Computed values

compound	symmetry	method	result
Ga3AlSb2As2	Amm2	MACE-MPA-0 (machine-learned potential)	G_Hill 27.94 GPa; modulus of elasticity (Hill average) 71.36 GPa; frequency of the highest optical mode at Γ in the computed cell 306.1 cm-1; excess enthalpy over a mechanical mixture of Amm2 Ga3AlSb4 and Amm2 Ga3AlAs4 26.05 meV per atom; polycrystalline Poisson's ratio ν (Hill average) 0.277; HV (empirical estimate) 4.218 GPa
K2AsOF5	I4mm	r2SCAN meta-GGA	G_Hill 10.71 GPa; modulus of elasticity (Hill average) 27.85 GPa; stiffness matrix element C11 41.16 GPa; stiffness matrix element C12 14.44 GPa; stiffness matrix element C13 16.03 GPa; stiffness matrix element C33 33.82 GPa
TiNb5C2As2	Amm2	PET-MAD-S 1.6 (machine-learned potential)	G_Hill 88.72 GPa; modulus of elasticity (Hill average) 227.9 GPa; frequency of the highest optical mode at Γ in the computed cell 643.6 cm-1; excess enthalpy over a mechanical mixture of Cmcm Nb3CAs and Cmcm Ti3CAs -14.58 meV per atom; polycrystalline Poisson's ratio ν (Hill average) 0.285; polycrystalline P-wave velocity 6.141 km/s
SrCa2Mg2Ga2	R-3m	PET-OMat-S (machine-learned potential)	G_Hill 19.73 GPa; modulus of elasticity (Hill average) 47.80 GPa; stiffness matrix element C11 65.58 GPa; stiffness matrix element C12 22.15 GPa; stiffness matrix element C13 12.14 GPa; stiffness matrix element C33 37.34 GPa
Ti3Ru3Ir2PtSn3	Imm2	MACE-MPA-0 (machine-learned potential)	G_Hill 86.54 GPa; modulus of elasticity (Hill average) 229.1 GPa; frequency of the highest optical mode at Γ in the computed cell 252.1 cm-1; excess enthalpy over a mechanical mixture of I-4m2 TiRuIrSn and I-4m2 TiRuPtSn -4.201 meV per atom; polycrystalline Poisson's ratio ν (Hill average) 0.324; polycrystalline P-wave velocity 5.231 km/s
Y6CSe3S2	C2/m	PET-MAD-S 1.6 (machine-learned potential)	G_Hill 50.69 GPa; modulus of elasticity (Hill average) 125.5 GPa; polycrystalline Poisson's ratio ν (Hill average) 0.238; polycrystalline P-wave velocity 5.244 km/s; polycrystalline transverse sound velocity 3.074 km/s; θD^el 363.0 K
Cd2Sn2PSb3	C2	DFT-LDA	G_Hill 23.07 GPa; modulus of elasticity (Hill average) 60.05 GPa; polycrystalline Poisson's ratio ν (Hill average) 0.301
Sc4SnGeO4	Cmmm	MACE-MPA-0 (machine-learned potential)	G_Hill 26.14 GPa; modulus of elasticity (Hill average) 68.82 GPa; frequency of the highest optical mode at Γ in the computed cell 655.2 cm-1; polycrystalline Poisson's ratio ν (Hill average) 0.316; polycrystalline P-wave velocity 4.748 km/s; polycrystalline transverse sound velocity 2.461 km/s
In5GaP6	C2	SevenNet-0 (machine-learned potential)	G_Hill 28.00 GPa; modulus of elasticity (Hill average) 72.33 GPa; polycrystalline Poisson's ratio ν (Hill average) 0.291; HV (empirical estimate) 4.229 GPa; polycrystalline P-wave velocity 4.590 km/s; polycrystalline transverse sound velocity 2.491 km/s
aluminium sulphide	I41md	r2SCAN meta-GGA	G_Hill 22.23 GPa; modulus of elasticity (Hill average) 54.95 GPa; stiffness matrix element C11 88.08 GPa; stiffness matrix element C12 12.24 GPa; stiffness matrix element C13 14.13 GPa; stiffness matrix element C33 59.54 GPa
Ag3PtAu4Al8	P1	PET-OMat-S (machine-learned potential)	G_Hill 26.90 GPa; modulus of elasticity (Hill average) 73.82 GPa; frequency of the highest optical mode at Γ in the computed cell 328.6 cm-1; polycrystalline Poisson's ratio ν (Hill average) 0.372; polycrystalline P-wave velocity 3.803 km/s; polycrystalline transverse sound velocity 1.717 km/s
Cr2Rh3	I4/mmm	PET-OMat-S (machine-learned potential)	G_Hill 122.7 GPa; modulus of elasticity (Hill average) 301.3 GPa; stiffness matrix element C11 388.1 GPa; stiffness matrix element C12 9.78 GPa; stiffness matrix element C13 138.5 GPa; stiffness matrix element C33 321.4 GPa
MgS	I-43m	r2SCAN meta-GGA	G_Hill 10.32 GPa; modulus of elasticity (Hill average) 28.77 GPa; stiffness matrix element C11 48.79 GPa; stiffness matrix element C12 43.17 GPa; stiffness matrix element C44 22.66 GPa; polycrystalline Poisson's ratio ν (Hill average) 0.394
FePtMn3Ni3	Pm	PET-OMat-S (machine-learned potential)	G_Hill 45.38 GPa; modulus of elasticity (Hill average) 121.9 GPa; frequency of the highest optical mode at Γ in the computed cell 289.8 cm-1; polycrystalline Poisson's ratio ν (Hill average) 0.343; polycrystalline P-wave velocity 4.394 km/s; polycrystalline transverse sound velocity 2.147 km/s
V3W3Cr2	Immm	PET-OMat-S (machine-learned potential)	G_Hill 80.73 GPa; modulus of elasticity (Hill average) 217.6 GPa; polycrystalline Poisson's ratio ν (Hill average) 0.347; polycrystalline P-wave velocity 5.370 km/s; polycrystalline transverse sound velocity 2.596 km/s; θD^el 360.4 K
MoW2Pt12	I4/m	PET-MAD-S 1.6 (machine-learned potential)	G_Hill 109.4 GPa; modulus of elasticity (Hill average) 287.0 GPa; stiffness matrix element C11 380.0 GPa; stiffness matrix element C12 177.4 GPa; stiffness matrix element C13 201.7 GPa; stiffness matrix element C33 360.9 GPa